Compound; Symmetry; System; Functional; Remark; Result
wurtzite GaN; -; S_N, in the q = +1 charge state; PBEsol (partly with r²SCAN force constants) + T-matrix; "not checked against measurements; the defect's scattering is probably a little low; a charged defect's resonance can depend on the cell's size"; ν_res, lowest resonant scattering frequency of phonons, sharp or broad, from phase shifts 3.8 THz
α-cristobalite SiO2(101) surface with 4.9 single silanol groups per nm²; -; band of the C-H stretch of CH3 bonded to Mo (one mode per cell) at the reacting site after the step O-MoCl4* + AlMe3 → O-MoMeCl3* + AlMe2Cl (earlier: MoCl5 binds at O-H and loses Cl as HCl), A_cell = 1.6 nm²; r²SCAN+rVV10; "not checked against measurements; the product may have lower forms"; I_IR per cell (E ⊥ surface) 0.4 km/mol
Si0.5Ge0.5(100)-2×1 with 1 ML of Cl (one on every dimer atom); -; "surface Si atom (bonded to Cl and Ge, and to 2 O of the adsorbate; 1.4 Å below the adsorbate-free surface's top heavy atom) beside reacted O2 (split into 2 × O (on Si)), adsorbed at an areal density of 0.82/nm²"; PBEsol ΔSCF on r²SCAN+rVV10 geometries; "one random arrangement of the alloy; other products may be lower"; "binding energy E_b of the silicon 2p3/2 level with respect to the vacuum level of the surface without adsorbates (calibrated to one measured line) 107.40 eV; ΔBE(Si 2p3/2) vs. the substrate peak 2.04 eV"
In-Ga-Zn oxide (amorphous, 5:1:3 metal atomic ratio); -; "O atom (bonded to 2 In and 2 Zn; 3.46 Å from the defect) at an O vacancy (charge +2; the missing O was bonded to 1 In, 1 Ga and 1 Zn; nearest metals Ga at 1.8 Å, Zn at 2.1 Å, In at 2.4 Å, Zn at 3.3 Å and In at 3.4 Å)"; LAK on r²SCAN geometries; "such values missed their lab check; a learned potential made the glass"; ¹⁷O C_Q 1.35 MHz
F monomer on V(110); -; -; transition-state theory on r²SCAN+rVV10 with PBEsol's prefactor; "this method missed its lab check on barriers; the slab's magnetism may be an artefact"; "k_hop per path along the easiest direction (T = 25 °C) 1.1e+08 s⁻¹; k_hop per path along the easiest direction (T = 100 °C) 9.2e+08 s⁻¹; k_hop per path along the easiest direction (T = 250 °C) 1.1e+10 s⁻¹; k_hop per path along the easiest direction (T = 400 °C) 4.1e+10 s⁻¹"
bare Nb(110) following sulfur adsorption, 9.8 × 10¹⁴ cm⁻² S added; -; reaction S(g) → S(surface), A = 0.92 nm² per surface cell; rev-vdW-DF2//r²SCAN+rVV10; "r2SCAN+rVV10 missed its lab check; a rebuilt layer, which a real surface needn't reach"; mean differential reaction energy over the range from zero to this coverage -5.98 eV
C2H5-precovered (6.2 nm⁻²), Al-terminated θ-CuAl2(001) with adsorbed CuI; -; lateral cell area: 1.46 nm²; r²SCAN+rVV10//rev-vdW-DF2; "the same calculation in rev-vdW-DF2 missed its lab check on clean surfaces; the surface itself rearranges; the layer rearranges into a higher form than its reference, and a lower one may exist; the layer has a lower arrangement that the search missed"; "adsorption energy E_ads (negative = bound) -2.97 eV; ΔE_ads relative to the clean surface (positive = weaker adsorption) 0.54 eV"
amorphous SiO2 film on amorphous InGaZnO4; -; "O atom (bonded to 1 Si at 1.68 Å and 2 In at 2.11 to 2.29 Å; 2.8 Å from the defect's centre; 0.3 Å into the amorphous SiO2 from the interface) at an O vacancy with added Cl (charge +1; 1.5 Å into the amorphous InGaZnO4 from the interface) in a stack"; r²SCAN ΔSCF on HSE06 geometries; "atoms' shifts narrowly missed their lab check; one small model of the interface; includes this model's interface dipole"; O 1s binding energy shift relative to the average inside the defect-free amorphous InGaZnO4 1.90 eV
Bi3SbTe6; R-3m; Se_Te, ordered alloy, Wyckoff position 3a, neighbors: 6 Bi, mean distance 3.26 Å, optimal growth conditions for incorporation on this site, element-referenced chemical potentials Se: -0.37 eV, Te: 0 eV; r²SCAN+rVV10 with HSE06 band edges; not checked against measurements; "formation energy (charge 0, Fermi level at VBM) 0.10 eV; defect formation energy with E_F halfway between the VBM and CBM 0.10 eV"
diamond-cubic Ge; Fd-3m; (Al_Ge–Al_Ge) defect complex, spin-polarized, total moment 1 μB at charge state -1 and 0 μB at charge state -2; DD-r²SCAN; the pair isn't bound at some charges; "ΔQ (-1/-2) 1.76 amu^½ Å; largest single-atom relaxation between charge states -1 and -2 0.07 Å"
amorphous Ga-Zn oxide (Ga:Zn = 2:1); -; "O atom (of a hydroxyl; neighbours Zn at 1.91 Å (which has 4 O), Ga at 2.03 Å (5 O); H at 0.974 Å; 0.97 Å from the defect) at interstitial H (charge +1; as a hydroxyl; nearest metals Zn at 2.4 Å, Zn at 2.5 Å, Ga at 2.6 Å, Zn at 2.7 Å and Ga at 3.0 Å)"; r²SCAN with half a core hole; "such values missed their lab check; a learned potential made the glass; includes a lasting rearrangement of the glass"; "O K-edge onset energy relative to that of the same atom in the defect-free cell 1.56 eV; change in oxygen K-edge X-ray absorption centroid energy from that of the same atom without the defect 0.79 eV"
Nb4N3; I4/mmm; Au on Nb's site, the lowest of the inequivalent sites; r²SCAN; not checked against measurements; solution energy of Au relative to bulk Au and bulk Nb 3.62 eV
F on N's site with added H near the interface of Al2O3 on GaN(0001); -; d = 4.7 Å into GaN, interface 1: Ga-polar GaN(0001)/Al2O3; HSE; "one site in one model; not checked against measurements"; reaction energy ΔE of passivation by atom exchange with H2 molecules, for a Fermi level in the middle of the GaN band gap (ΔE < 0 if exothermic) 0.75 eV
ordered Mg0.25Zn0.75Se; P-43m; Li_Mg, ordered alloy; HSE; this charge state isn't settled; "minimum Li–Se interatomic distance in charge state +1 2.35 Å; magnitude of the Li displacement from its lattice site for defect charge +1 0.42 Å; minimum Li–Se interatomic distance in charge state -1 2.47 Å; magnitude of the Li displacement from its lattice site for defect charge -1 0.01 Å"
SrTiO3 (amorphous); -; reaction Sr-O + H2 → Sr-H + H-O of one molecule with one Sr-O bond, at one 2.47 Å bond picked for a low product, with the attacked Sr bonded to 8 O, and the leaving O to 1 Ti and 2 Sr at angles of 102° and 117° to the bond, in the product; r²SCAN+rVV10; "a learned potential made the glass; other bonds change too; reducing the cations instead may be far more favourable; the attacked bond doesn't fully break"; "internuclear distance r between the attacked strontium and the leaving oxygen 2.61 Å; Sr–H distance (attacked atom to the molecule's attacking atom) 2.36 Å; H(attacking)–H(transferred) distance 4.15 Å; distance between the leaving O and the transferred H 0.98 Å"
MoN; Pnma; migration of the P interstitial, in its stable configuration P displaces N and occupies its site, along [001], where diffusion is fastest, PH3 and H2 partial pressures of 1 bar each, dilute limit assumed, compound formation neglected; r²SCAN+rVV10 + harmonic transition-state theory on rescaled r²SCAN geometries and vibrations; "not checked against measurements; the defect's cell may have distorted, which slightly raises its energy; the small cell strains the interstitial, raising its energy; the small cell strains the saddle, raising its energy; one saddle of the network is mostly a move of host atoms, with an assumed prefactor; a lower path may have been missed; reaching this path from the most stable site may cost more"; "log₁₀ of the permeability Φ (atoms m⁻¹ s⁻¹) at 100 °C -81.3; log₁₀ of the permeability Φ (atoms m⁻¹ s⁻¹) at 400 °C -34.9; log₁₀ of the permeability Φ (atoms m⁻¹ s⁻¹) at 800 °C -13.3"